{"compound": "Ti3IrS8", "space_group": "R-3m", "method": "r2SCAN+rVV10", "field gradient Vzz (Ir) [×10²¹ V/m²]": -19.6, "field gradient's asymmetry (Ir)": 0.01}
{"compound": "intermetallic BaAuInSn2", "space_group": "Imm2, #44", "method": "r2SCAN", "field gradient Vzz (Au) [×10²¹ V/m²]": -2.82, "field gradient's asymmetry (Au)": 0.85}
{"compound": "TaIrAl", "space_group": "I4mm", "method": "r2SCAN", "field gradient Vzz (Ir) [×10²¹ V/m²]": 2.30, "field gradient's asymmetry (Ir)": 0.00}
{"compound": "intermetallic Ba5Pt2In", "space_group": "Immm, #71", "method": "r2SCAN", "field gradient Vzz (Pt) [×10²¹ V/m²]": -4.22, "field gradient's asymmetry (Pt)": 0.54}